| crystal | symmetry | case | functional | remark | result |
|---|---|---|---|---|---|
| β-Si$_3$N$_4$(0001) covered with NH$_2$ (6.0 nm⁻²) and NH (6.0 nm⁻²) | - | band of the free N-H stretch of hydrogen-bonded NH2 bonded to Hf and Si (one mode per cell) at the reacting site before the step N-HfCl2(NH2)* + NH3 → N-HfCl(NH2)2* + HCl (earlier: HfCl4 binds at N-H and loses Cl as HCl, then NH3 replaces the grafted group's Cl with NH2, releasing HCl), simulation cell of 1.5 nm² | rev-vdW-DF2 | such values missed their lab check in r2SCAN+rVV10 | vibrational frequency in the harmonic approximation 3337 1/cm |
| hydroxylated α-cristobalite SiO$_2$(101) (single silanols, 4.9 OH/nm²) | - | band of the bend of OH bonded to Si (mixed with the Si-O stretch of OH bonded to Si; motion of the slab's own bonds; the lower in wavenumber of 2 such; 2 modes per cell) at the reacting site before the step Zn-O-H* + HfCl4 → Zn-O-HfCl3* + HCl (earlier: ZnMe2 binds at O-H and loses Me as CH4, then H2O replaces the grafted group's Me with OH, releasing CH4), simulation cell of 1.6 nm² | PBEsol | such values missed their lab check in r2SCAN+rVV10 | harmonic vibrational frequency (intensity-weighted average) 992 1/cm |
| wurtzite gallium mononitride | - | Mn$_{Ga}$–S$_{N}$, charge +1, Cs symmetry, local vibrational mode: the 3rd highest of 3, in a phonon gap | RPBE at r2SCAN's lattice | its lab check passed, but had no case like this | vibrational frequency in the harmonic approximation 368 1/cm |
| monoclinic hafnium(IV) oxide | No. 14 | Mg$_{Hf}$–S$_{O}$, charge +4, at a 3-fold site of O, C1 symmetry, local vibrational mode: the 2nd highest of 2 | HSE06 at r2SCAN's lattice | its lab check passed, but had no case like this | vibrational frequency in the harmonic approximation 1034 1/cm |
| otherwise hydrogen-covered silicon (110) face | - | band of the bend of SiH bonded to three Si (4 modes per cell) beside the reacting site before the step PH3(g) → PH2* + H* (at two bonded surface atoms (bare Si and bare Si)), simulation cell of 1.3 nm² | PBEsol | - | harmonic vibrational frequency (intensity-weighted average) 590 1/cm |